Calculations on Sb4O5 in No. 44 (gap: HSE06, wavelength: 589, thickness: 500) with r²SCAN with spin-orbit coupling, by independent particles and with the shift to HSE06's gap, at 589 nm yield a refractive index at 589 nm including spin-orbit coupling (for photon energies below the direct gap) of 2.30 and an optical birefringence at λ = 589 nm (spin-orbit interaction included, provided ħω is below the direct bandgap) of 0.008.

With r²SCAN with spin-orbit coupling, by independent particles and with the shift to HSE06's gap, at 589 nm, we obtain for ZrHfO2Se2 in No. 146 (gap: HSE06, wavelength: 589, thickness: 500) a refractive index at 589 nm including spin-orbit coupling (for photon energies below the direct gap) of 2.89 and an optical birefringence at λ = 589 nm (spin-orbit interaction included, provided ħω is below the direct bandgap) of 0.000.

With r²SCAN with spin-orbit coupling, by independent particles and with the shift to HSE06's gap, at 589 nm, we obtain for AuKS2 in No. 12 (gap: HSE06, wavelength: 589, thickness: 500) a refractive index at 589 nm including spin-orbit coupling (for photon energies below the direct gap) of 2.66 and an optical birefringence at λ = 589 nm (spin-orbit interaction included, provided ħω is below the direct bandgap) of 1.406.

With PBE with spin-orbit coupling, by independent particles and with the shift to HSE06's gap, at 589 nm, we obtain for PbSCNCl in No. 2 (gap: HSE06, wavelength: 589, thickness: 500) a refractive index at 589 nm including spin-orbit coupling (for photon energies below the direct gap) of 2.44 and an optical birefringence at λ = 589 nm (spin-orbit interaction included, provided ħω is below the direct bandgap) of 0.748.